First-principles data

- Fe$_{16}$Hf$_{6}$Si$_{7}$ (Fm$\bar{3}$m), (111) surface, slab: large: learned potential, on a structure that it relaxed and DFT didn't machine-learning force field (MLFF) adsorption energy ΔE$_{ads}$ of S at a geometry relaxed only with the MLFF -3.48 eV
- Pd$_{2}$CoTe$_{2}$ (Ibam), (001) surface, slab: large: learned potential, on a structure that it relaxed and DFT didn't machine-learning force field (MLFF) adsorption energy ΔE$_{ads}$ of S at a geometry relaxed only with the MLFF -0.82 eV